First-principles data

formula & symmetry & method & result \\
\hline
HgCd$_2$Se$_2$S & Cmc2$_1$, orthorhombic & r²SCAN+rVV10 & mean Bader charge (Hg) 0.52 e; mean Bader charge (Cd) 0.85 e; mean Bader charge (Se) -0.73 e; mean Bader charge (S) -0.76 e \\
C$_9$H$_5$N$_3$ & P2$_1$/c, monoclinic & r²SCAN+rVV10 & mean Bader charge (C) 0.36 e; mean Bader charge (H) 0.10 e; mean Bader charge (N) -1.25 e \\
Zr-Ta-Ru compound ZrTa$_2$Ru$_2$ & Cmcm, orthorhombic & DFT (r2SCAN) & mean Bader charge (Zr) 1.46 e; mean Bader charge (Ta) 0.66 e; mean Bader charge (Ru) -1.39 e \\
Sr-Rh-Pd-Sn compound Sr$_2$RhPd$_3$Sn$_4$ & P$\bar{4}$m2, tetragonal & DFT (r2SCAN) & mean Bader charge (Sr) 1.43 e; mean Bader charge (Rh) -0.80 e; mean Bader charge (Pd) -0.91 e; mean Bader charge (Sn) 0.17 e \\
C$_6$H$_{18}$Cl$_2$N$_{18}$O$_4$Zn & P3, trigonal & r²SCAN+rVV10 & mean Bader charge (Zn) 1.30 e; mean Bader charge (C) 1.36 e; mean Bader charge (O) -1.06 e; mean Bader charge (N) -0.83 e; mean Bader charge (H) 0.40 e; mean Bader charge (Cl) 1.28 e \\
SrPd$_2$Ge (strontium palladium germanide) & Pnma, orthorhombic & DFT (r2SCAN) & mean Bader charge (Sr) 1.37 e; mean Bader charge (Pd) -0.62 e; mean Bader charge (Ge) -0.12 e \\
Mn-Ni-Rh-Sn compound MnNiRhSn & I$\bar{4}$m2, tetragonal & DFT (r2SCAN) & mean Bader charge (Mn) 0.76 e; mean Bader charge (Ni) -0.26 e; mean Bader charge (Rh) -0.93 e; mean Bader charge (Sn) 0.43 e \\
InGa7O12 & P-1 & DFT (r2SCAN) & mean Bader charge (In) 2.00 e; mean Bader charge (Ga) 1.98 e; mean Bader charge (O) -1.32 e \\
TlAgInBr$_5$ (thallium silver indium bromide) & C2/c, monoclinic & r²SCAN+rVV10 & mean Bader charge (Tl) 0.72 e; mean Bader charge (Ag) 0.51 e; mean Bader charge (In) 1.44 e; mean Bader charge (Br) -0.54 e \\
C$_{18}$H$_{32}$CdN$_6$O$_8$ & C2, monoclinic & r²SCAN+rVV10 & mean Bader charge (N) -1.27 e; mean Bader charge (H) 0.14 e; mean Bader charge (Cd) 1.32 e; mean Bader charge (C) 0.65 e; mean Bader charge (O) -1.26 e \\
Li$_2$YInBr$_6$ (lithium yttrium indium bromide) & R3, rhombohedral & r²SCAN+rVV10 & mean Bader charge (Li) 0.92 e; mean Bader charge (Y) 2.09 e; mean Bader charge (In) 0.76 e; mean Bader charge (Br) -0.78 e \\
Mg$_4$RhGe (magnesium rhodium germanide) & C2/c, monoclinic & DFT (r2SCAN) & mean Bader charge (Mg) 1.47 e; mean Bader charge (Rh) -3.06 e; mean Bader charge (Ge) -2.84 e \\
Rb$_2$TlRhBr$_6$ (rubidium thallium rhodium bromide) & Fm$\bar{3}$m, cubic & r²SCAN+rVV10 & mean Bader charge (Rb) 0.89 e; mean Bader charge (Tl) 0.73 e; mean Bader charge (Rh) 0.70 e; mean Bader charge (Br) -0.53 e \\
Sr8Sn2Ge & C2/m & DFT (r2SCAN) & mean Bader charge (Sr) 1.02 e; mean Bader charge (Sn) -2.69 e; mean Bader charge (Ge) -2.79 e \\
Ba$_5$Mn$_5$O$_{14}$ (barium manganese oxide) & Ama2, orthorhombic & r²SCAN+U & mean Bader charge (Ba) 1.60 e; mean Bader charge (Mn) 1.85 e; mean Bader charge (O) -1.23 e \\
Cs$_2$Nb$_3$O$_5$Cl$_7$ & C2/c, monoclinic & r²SCAN+rVV10 & mean Bader charge (Cs) 0.88 e; mean Bader charge (Nb) 2.74 e; mean Bader charge (O) -1.10 e; mean Bader charge (Cl) -0.65 e \\